Computed values

amorphous SiO2 with 1.4 free OH per nm², ligand transfer O* + BBr3 → O-BBr2* + Br*, which hands Br to a top Si atom (originally bonded to 4 O), 1.45 nm² cell / transition-state theory on r²SCAN+rVV10 (remark: not checked against measurements; one patch of a glass that a learned potential made; the site is in a strained three-membered ring; the surface is metastable, as it has a lower form) / log10 of the pseudo-first-order rate constant in s⁻¹ per free site, from the gas at 1 Torr and 150 °C: 2.9 / log10 of the pseudo-first-order rate constant in s⁻¹ per free site, from the gas at 1 Torr and 250 °C: 2.5 / log10 of the pseudo-first-order rate constant in s⁻¹ per free site, from the gas at 1 Torr and 350 °C: 2.3 / common logarithm of the elementary-step rate constant in s⁻¹ at 150 °C, referenced to the adsorbed state: 9.0 / common logarithm of the elementary-step rate constant in s⁻¹ at 250 °C, referenced to the adsorbed state: 9.6 / common logarithm of the elementary-step rate constant in s⁻¹ at 350 °C, referenced to the adsorbed state: 10.1
single Mo atom adsorbed at a close-packed step of Pd(100) / DFT (PBEsol) (remark: the adatom is metastable, as it's lower once it enters or rearranges the surface) / nearest-neighbour distance to Pd at the foot of the step: 2.39 angstrom / q_Bader at the step foot: 0.93 e / unsigned Hirshfeld atomic spin moment at the foot of the step: 0.44 Bohr magnetons
bare iridium (111) substrate, band of the symmetric Pt-C stretch of CH3 bonded to Pt (one mode per cell) at the reacting site after the step Pt(MeCp)Me3 → Pt(MeCp)Me2* + Me*, supercell cross-section 1.0 nm² / rev-vdW-DF2 (remark: not checked against measurements; other bonds also changed, which the equation doesn't show; the product may have lower forms) / out-of-plane IR intensity per cell: 0.0 km/mol
amorphous indium gallium zinc oxide with an atomic ratio of In:Ga:Zn = 4:1:1, In atom (with a share of the trapped electrons; neighbours O at 2.12, 2.32, 2.41, 2.41, 2.53 and 2.64 Å; nearest metal In at 2.87 Å; 2.83 Å from the defect) at interstitial H (charge -1; as a hydroxyl; nearest metals In at 2.5 Å, In at 2.5 Å, Zn at 2.5 Å, In at 2.8 Å and In at 3.0 Å) / r2SCAN meta-GGA (remark: not checked against measurements; a learned potential made the glass; metals trap two of the electrons, and in HSE06 such forms are almost never as stable as charge +1; includes a lasting rearrangement of the glass; without the cell's charged background, about 0.2 eV higher per unit of positive charge; with the core hole its sign may differ) / initial-state In 1s core-level binding energy shift relative to the In average in the defect-free film: 0.71 eV / In 1s binding energy shift in the initial-state approximation, relative to the same atom without the defect: 0.69 eV
gas-phase reaction CpCo(CO)2 + CH3OH → Co(CH3O)(CO)2 + C5H6 / ωB97X-D3(BJ) / molar reaction entropy ΔrS at T = 298 K and p = 1 bar: 54.3 J/(mol K)
a-Ga-Zn-O (cation ratio Ga:Zn = 1:1), Zn atom (bonded to 4 O; 2.68 Å from the defect) at an O vacancy holding one H (charge -1; as H on metal; the missing O was bonded to 1 Ga and 3 Zn; nearest metals Ga at 1.8 Å, Zn at 2.6 Å, Zn at 2.6 Å, Zn at 2.7 Å and Ga at 2.8 Å) / LAK on r²SCAN geometries (remark: such values missed their lab check; a learned potential made the glass; metals trap two of the electrons; includes a lasting rearrangement of the glass) / ⁶⁷Zn quadrupolar coupling constant C_Q: 31.1 MHz
vacant O site near the interface of the Hf0.5Zr0.5O2/SiO2 stack on the (001) face of Si, 2.7 Å into the amorphous SiO2 from interface 2, the first interface of SiO2 with Hf0.5Zr0.5O2, at a site bonded to 2 Si / HSE06 hybrid DFT (remark: one site in one model) / net spin polarization N↑ − N↓ in charge state 0: 0.00 Bohr magnetons / minimum silicon–silicon separation across the vacancy in the 0 charge state: 2.41 angstrom
isolated W adatom on Mo(110) with 25% Ru in the top layer / r²SCAN+rVV10 (remark: this method missed its lab check on metal adatoms; the added element's arrangement is assumed) / adsorption energy relative to the free atom (negative = bound): -6.745 eV
amorphous indium gallium zinc oxide with an atomic ratio of In:Ga:Zn = 2:1:1, O atom (bonded to 1 In, 1 Ga and 2 Zn; 3.00 Å from the defect) at an O vacancy with one H 2.3 Å away (charge -1; as H on metal; the missing O was bonded to 1 In, 1 Ga and 1 Zn; the metals nearest to the vacant site are Ga at 1.6 Å, In at 1.8 Å, Zn at 2.6 Å, Zn at 2.9 Å and Ga at 3.4 Å) / r2SCAN meta-GGA (remark: such values missed their lab check; a learned potential made the glass; metals trap two of the electrons, and in HSE06 such forms are almost never as stable as charge +1; the sign means little, as η is near 1) / nuclear quadrupole coupling constant C_Q of ¹⁷O: 2.66 MHz / quadrupolar asymmetry parameter ηQ: 0.99
sinoite (N2OSi2), Si-site Ni (Ni_Si), spin magnetic moments of 5 and 4 μB in charge states +1 and 0, respectively / HISS (remark: the spin is unsure; such values missed their lab check) / E_rel (q = +1, from the q = 0 geometry): 0.92 eV / electron–phonon coupling strength (Huang–Rhys factor) in charge state +1, from the geometry of charge state 0: 16 / effective vibrational energy ħΩ of the charge +1 state along the +1/0 configuration coordinate: 46 meV / E_rel (q = 0, from the q = +1 geometry): 1.07 eV / electron–phonon coupling strength (Huang–Rhys factor) in charge state 0, from the geometry of charge state +1: 17 / effective vibrational energy ħΩ of the charge 0 state along the +1/0 configuration coordinate: 54 meV
fcc-Rh(111)/melt-quenched-Ti2ON/fcc-Rh(111) stack with a barrier of about 10 Å, lowest-energy of 3 small models, layers bottom-up, close-packed directions parallel, leads aligned / LDA + Landauer transport (remark: the same calculation in r2SCAN missed its lab check on sharp joins of pure metals; a learned potential made the glass; its magnetic state is unsure) / specific resistance of the spin-up channel: 9.36 fΩ m² / spin-down specific resistance: 9.36 fΩ m²
alpha-Al2O3 (R-3c), Mg on Al's site next to N on O's site, charge +3, spin 1/2, about C1 symmetry / DD-PBE0 on HSE06 geometries / N↑ − N↓ summed over all Al atoms: 0.03 electrons / N↑ − N↓ summed over all Mg atoms: 0.01 electrons / N↑ − N↓ summed over all N atoms: 0.67 electrons / N↑ − N↓ summed over all O atoms: 0.30 electrons
W/o-Hf0.5Zr0.5O2/W stack in short circuit ((001)-oriented Pca2_1 film, (110)-oriented metal), t = 8 cation layers, ordered alloy, εxx = εyy = -1%, bcc W strained to film, monodomain, abrupt interfaces, P = 0 for cubic fluorite / LDA on r²SCAN+rVV10 geometries (remark: the same calculation in r2SCAN+rVV10 missed its lab check; includes any change in the interface's bonding) / Φn(P away from electrode) − Φn(P toward electrode): -0.36 eV
adsorbate-free Au(111) surface, ordered monolayer of the carboxylic acid C12H24O2 (R-COOH → RCOO* + ½ H2, R = undecyl), 5.49 molecules/nm², 2 per cell / BEEF-vdW on rev-vdW-DF2 geometries (remark: this kind of calculation missed its lab check; such changes were mostly too negative; without the herringbone reconstruction) / Φ_coated − Φ_uncoated: -0.67 eV
Si-for-Co substitution at the B20 CoSi(001)‖bcc-Ta(110) coincidence interface, one antisite per 1.15 nm² of interface, 6:15 surface-cell match, rotation angle 1°, Ta under 2.7% and -3.2% in-plane strain / RPBE (remark: not checked against measurements; an idealized interface, with no sites tried inside the Ta; the interface was relaxed in a higher electronic state) / minimum segregation energy over all sites, relative to a substitutional site in bulk CoSi (negative if bound): -1.86 eV
adsorbed Zr monomer at a type-B step (triangular microfacet) on Hf(0001) / transition-state theory on PBEsol (remark: the same calculation in r2SCAN+rVV10 missed its lab check on barriers; the prefactor is assumed, and may be tenfold off; only a scale, as the barrier is under 3 kT) / exchange rate per path for step descent at 250 °C: 9.8e+10 s⁻¹ / exchange rate per path for step descent at 400 °C: 1.8e+11 s⁻¹
Si–Ge bond cleavage in SiH2(GeH3)-GeH3 (a cluster model of SiGe) by aqueous F⁻ in the presence of NH4⁺, with 3 extra water molecules treated explicitly, 1 mol L⁻¹ preassembled etchant, via an associative pathway / ωB97M-V/C-PCM//B3LYP-D4 (remark: this method missed its lab check) / ΔG(separated reactants → reactant complex) at 25 °C: 43.9 kJ/mol / G(TS1) − G(separated reactants) for Si–F formation at 25 °C: 70.5 kJ/mol / ΔG for forming the first intermediate, an adduct, from the separate reactants at 25 °C: 49.7 kJ/mol / G_rel of intermediate 2 after bond scission and attachment of a new group to the center (25 °C, reference: separated reactants): 70.5 kJ/mol / Gibbs energy at 25 °C of the third reaction intermediate (bond broken, new group bonded to the center) minus that of the separated reactants: 71.0 kJ/mol / Gibbs free energy change at 25 °C from the separated reactants to transition state 4 (H-transfer step): 79.8 kJ/mol
MgO (Fm-3m), Sc on Mg's site next to a vacancy of O, charge 0, spin 1/2, about C2v symmetry, nucleus: Mg with 5 O at 2.10 to 2.12 Å, 4.08 Å from the atom with the most spin / HSE06 hybrid DFT (remark: the isotropic part lacks core polarization) / ²⁵Mg HFC principal component Aii (smallest in magnitude): 6.36 MHz / intermediate-magnitude principal value of the ²⁵Mg hyperfine tensor: 6.46 MHz / largest-magnitude ²⁵Mg A-tensor eigenvalue: 7.22 MHz
Ta (Im-3m), randomly placed Pd atoms on Ta sites, 12.0 per 100 lattice sites / r²SCAN on PBEsol geometries / density of states at the Fermi level: 0.88 states/(eV atom)
gaseous GaH2(OtBu), name: (tert-butoxo)dihydridogallium / binary-encounter-Bethe (BEB) theory on G0W0 levels//ωB97X-D3(BJ) (remark: not checked against measurements) / total electron ionization cross section at 100 eV: 16.8 Å² / total electron ionization cross section at 200 eV: 13.7 Å² / total electron ionization cross section at 500 eV: 8.30 Å² / total electron ionization cross section at 1000 eV: 5.15 Å²
gas-phase dissociation NbCl5(OMe2) → NbCl5 + Me2O / B2GP-PLYP-D3(BJ)//ωB97X-D3(BJ) (remark: not checked against measurements) / bond dissociation energy (BDE) at 0 K: 0.83 eV
cubic SZn, Zn-site Rh (Rh_Zn) / r²SCAN with HSE06 band edges / lowest stable net charge: -1 e
hydroxylated monoclinic HfO2(-111) slab carrying 2.3 bridging and 2.3 terminal OH groups per square nanometer, band of the bend of CH bonded to two C and Ru (mixed with the C-C stretch of CH bonded to two C and Ru; the 4th highest in wavenumber of 6 such; 2 modes per cell) at the reacting site after the step O-H* + RuCp2 → O-Ru(C5H5)* + CpH, supercell cross-section 1.3 nm² / rev-vdW-DF2 (remark: such values missed their lab check in r2SCAN+rVV10; the product may have lower forms) / intensity-weighted average harmonic wavenumber: 979 cm^-1
amorphous indium gallium zinc oxide with an atomic ratio of In:Ga:Zn = 2:3:1, 11 O atoms (those within 4 Å of the defect) at interstitial H (charge -1; as H on metal; nearest metals Ga at 1.6 Å, In at 1.9 Å, Ga at 2.9 Å, In at 3.3 Å and Ga at 3.4 Å) / r2SCAN meta-GGA (remark: not checked against measurements; a learned potential made the glass; usually not the lowest form at this charge; includes a lasting rearrangement of the glass; without the cell's charged background, about 0.2 eV higher per unit of positive charge) / initial-state ⟨EB(defect) − EB(no defect)⟩ for the O 1s level of the same atoms: 0.21 eV